a photodiode's simulation (drift-diffusion, with HSE06's gap and AMSET on r2SCAN's bands) gives monoclinic PdPtP4 [P21/c] (wavelength: 630, thickness: 600, diameter: 10, bias: 0.5, gap: HSE06, bands: semilocal) a photodetector bandwidth of 67.76 GHz, a QE at 630 nm of 100 %, a product of 3 dB bandwidth and QE of 67.76 GHz and a J_sat of 9737.9 A/cm².
a photodiode's simulation (drift-diffusion, with HSE06's gap and AMSET on r2SCAN's bands) gives ZnIrSbSeS [Pca21] (wavelength: 430, thickness: 500, diameter: 20, bias: 1.2, gap: HSE06, bands: semilocal) a photodetector bandwidth of 8.17 GHz, a QE at 430 nm of 100 %, a product of 3 dB bandwidth and QE of 8.17 GHz and a J_sat of 1422.9 A/cm².
a photodiode's simulation (drift-diffusion, with HSE06's gap and AMSET on r2SCAN's bands) predicts that CrVO4-type InPO4 [Cmcm] (wavelength: 150, thickness: 2000, diameter: 80, bias: 5, gap: HSE06, bands: semilocal) has a photodetector bandwidth of 4.12 GHz, a QE at 150 nm of 100 %, a product of 3 dB bandwidth and QE of 4.12 GHz and a J_sat of 266.6 A/cm².
a photodiode's simulation (drift-diffusion, with HSE06's gap and AMSET on r2SCAN's bands) predicts that monoclinic BaCaInSbO6 [P21] (wavelength: 266, thickness: 1200, diameter: 40, bias: 3, gap: HSE06, bands: semilocal) has a photodetector bandwidth of 8.41 GHz, a QE at 266 nm of 100 %, a product of 3 dB bandwidth and QE of 8.41 GHz and a J_sat of 1405.8 A/cm².
a photodiode's simulation (drift-diffusion, with HSE06's gap and AMSET on r2SCAN's bands) gives orthorhombic LaGaSnO5 [Pbam] (wavelength: 193, thickness: 1200, diameter: 40, bias: 3, gap: HSE06, bands: semilocal) a photodetector bandwidth of 13.41 GHz, a QE at 193 nm of 100 %, a product of 3 dB bandwidth and QE of 13.41 GHz and a J_sat of 1936.9 A/cm².
a photodiode's simulation (drift-diffusion, with HSE06's gap and AMSET on r2SCAN's bands) predicts that orthorhombic Ca2Ga2O5 [Pbca] has a photodetector bandwidth of 0.43 GHz, a product of 3 dB bandwidth and QE of 0.37 GHz, a J_sat of 166.1 A/cm² and a QE at 248 nm of 88 %.
a photodiode's simulation (drift-diffusion, with HSE06's gap and AMSET on r2SCAN's bands) predicts that rhombohedral CsGeCl3 [R3m] (wavelength: 430, thickness: 500, diameter: 20, bias: 1.2, gap: HSE06, bands: semilocal) has a photodetector bandwidth of 16.48 GHz, a QE at 430 nm of 98 %, a product of 3 dB bandwidth and QE of 16.10 GHz and a J_sat of 3454.0 A/cm².
a photodiode's simulation (drift-diffusion, with HSE06's gap and AMSET on r2SCAN's bands) predicts that tetragonal Zn4Ge3Se10 [I-42d] has a photodetector bandwidth of 22.40 GHz, a product of 3 dB bandwidth and QE of 21.45 GHz, a J_sat of 4602.2 A/cm² and a QE at 470 nm of 96 %.